DFT results

## SnP₄O₁₁ (010) surface [Cmce, #64], terminated by Sn over 2 O
r2SCAN results
E_surf: 0.2 J m⁻²

## Li-Ir-Sn compound LiIrSn₄ [I4/mcm, #140], (101) surface, terminated by Sn over Li and, on the other side, terminated by Sn over Ir
r2SCAN results
mean specific surface energy: 0.87 J m⁻²
mean tensile surface stress τ (in-plane average): 0.9 N/m

## tungstenite (tungsten disulphide) [P6₃/mmc, #194], pair made of a vacancy on the sulfur sublattice and tungsten-site molybdenum (VS–MoW)
HSE06 results
(0/1−) charge transition level above the VBM: 0.87 eV
(0/1−) charge transition level below the CBM: 0.64 eV

## BaCa2MgSi2O8 [P-3], O vacancy, site 6g at 0.12 0.35 0.68
r2SCAN with HSE06 band edges results
remark: further charges may be stable
(2+/0) charge transition level above the VBM: 3.46 eV
(2+/0) charge transition level below the CBM: 3.47 eV
(0/1−) charge transition level above the VBM: 6.62 eV
(0/1−) charge transition level below the CBM: 0.31 eV
(1−/2−) charge transition level above the VBM: 6.65 eV
(1−/2−) charge transition level below the CBM: 0.28 eV

## LaMg2Ni9 [R-3m], (0001) surface, ending in LaNi2 over 3 Ni and, on the other side, ending in 3 Ni over Mg
r2SCAN results
mean specific surface energy: 1.89 J m⁻²
mean tensile surface stress τ (in-plane average): 2.6 N/m

## brannerite-type cadmium metavanadate [C2/m, #12], vacancy on the vanadium sublattice (v_V)
HSE06 results
(1+/0) charge transition level above the VBM: 0.99 eV
(1+/0) charge transition level below the CBM: 2.69 eV
(0/1−) charge transition level above the VBM: 1.52 eV
(0/1−) charge transition level below the CBM: 2.17 eV
(1−/2−) charge transition level above the VBM: 2.59 eV
(1−/2−) charge transition level below the CBM: 1.09 eV

## mercury bismuth antimonide HgBiSb [I4mm, #107]
r2SCAN+rVV10 results
volume per atom: 30 Å^3/atom

## Ni₃Si₂O₅(OH)₄ (nickel silicate hydroxide) [P31m, #157]
r2SCAN+U+rVV10 results
magnetic moment: 0.3 Bohr magnetons per atom

## chalcopyrite Ga₀.₅Al₀.₅P, aluminum antisite on the gallium site (AlGa), in the growth that favours it most
r2SCAN with HSE06 band edges results
formation energy in the 0 charge state with the Fermi level at the valence band maximum: -0.02 eV

## molybdenum iron boride MoFe₂B₄ [Immm, #71], (011) surface, terminated by half a plane of Mo over Fe
r2SCAN results
mean in-plane tensile surface stress: -0.7 N/m

## sulvanite-type copper vanadium telluride (111) surface, terminated by V over 4 Te, from the bulk band edges
r2SCAN+rVV10 results
valence band maximum below the vacuum level: 4.4 eV

## B₂CS [I-42d, #122], carbon antisite on the boron site (CB), in the growth that favours it most
r2SCAN with HSE06 band edges results
remark: further charges may be stable
formation energy in the +1 charge state with the Fermi level at the valence band maximum: 1.82 eV
formation energy in the 0 charge state with the Fermi level at the valence band maximum: 3.55 eV
formation energy in the -1 charge state with the Fermi level at the valence band maximum: 5.19 eV